compound, space group, theory, remark, energy relative to the composition-weighted average of TaSn3S6Se2 and TaSn3Te6Se2 in their Pm forms [meV per atom]
SSe2Sn3TaTe5, "Pm, No. 6", LDA, doubtful: it includes the strain energy of another functional's geometry, -12.70